Simulation summary

Compound & Space group & Case & Theory & Mean lateral strain ε$_{lat}$ [%] \\
\hline
ZrTaC2 & R-3m & +1% uniaxial strain along [0001] & PBEsol & -0.244 \\
rhombohedral strontium tin oxide SrSnO$_3$ & No. 148 & under uniaxial strain of -1% in the [0001] direction & PBEsol & 0.222 \\
wurtzite SiC & - & under uniaxial strain of -3% in the [1$\bar{1}$00] direction & PBE & 0.443 \\
HfOs2 & P63/mmc & -0.75% uniaxial strain along [11-20] & r²SCAN & 0.252 \\